First-principles data

AM05+SOC run on dicobalt boride [I4/mcm, no. 140], +0.8% biaxial strain in the (001) plane finished: magnetic moment = 0.64 Bohr magnetons per atom [measured: unstrained Co2B (I4/mcm): saturation moment per atom 0.507 μB (printed per 3d atom)]
PBEsol+SOC run on copper(II) stannate [Pnma, no. 62] finished: magnetic moment = 0.20 Bohr magnetons per atom
HSE06 run on Ag3CoAl4 [P4/mmm, no. 123] finished: magnetic moment = 0.15 Bohr magnetons per atom
HSE06 run on Cu2MnSiSe4 [I-42m, no. 121], +1.6% biaxial strain in the (001) plane, other dimensions held finished: magnetic moment = 0.62 Bohr magnetons per atom
PBEsol run on rhombohedral LaFeO3 [R-3c], -2% uniaxial strain along [0001] finished: magnetic moment = 0.57 Bohr magnetons per atom [measured: unstrained LaFeO3 (orthorhombic perovskite, Pnma): saturation moment per atom 0.0088 μB (single crystal, in a saturating field, weak ferromagnetic moment of canted antiferromagnet)]
LDA run on MnCuF6 [R-3, no. 148] (remark: not the ground state; doubtful: the cell isn't fully relaxed) finished: magnetic moment = 0.49 Bohr magnetons per atom
r²SCAN run on Co2NiAl [P4/mmm, no. 123] finished: magnetic moment = 0.78 Bohr magnetons per atom
LDA run on AlB2-type CrB2 [P6/mmm], +2.25% biaxial strain in the (11-20) plane finished: magnetic moment = 0.37 Bohr magnetons per atom
PBEsol+SOC run on CaZrCo2 [P4/mmm, no. 123] finished: magnetic moment = 0.14 Bohr magnetons per atom
r²SCAN run on Co5AlIn2 [I4/mmm, no. 139] finished: magnetic moment = 0.76 Bohr magnetons per atom
LDA run on CoNi7 [Fm-3m, no. 225] finished: magnetic moment = 0.70 Bohr magnetons per atom
r²SCAN run on Co2Ni4Pt3 [C2/m, no. 12] finished: magnetic moment = 0.87 Bohr magnetons per atom